Computed values

formula & method & work of separation [J/m²] & shortest distance across [Å] & interface dipole [eV] \\
\hline
rock-salt NaI(100) deposited on TiO$_2$(100) [P4$_2$/mnm] & r2SCAN+rVV10 & 0.447 & 2.33 & -0.486 \\
Fm-3m NaF(100) on Pnma AlO2H(100) & r2SCAN+rVV10 & 0.376 & 1.54 & -1.02 \\
rock-salt KF(100) deposited on scheelite CaWO$_4$(001) & r2SCAN+rVV10 & 0.606 & 2.32 & -2.02 \\
I-42d AgGaS2(101) on I-42d AgAlS2(101) & r2SCAN+rVV10 & 1.35 & 2.25 & -0.395 \\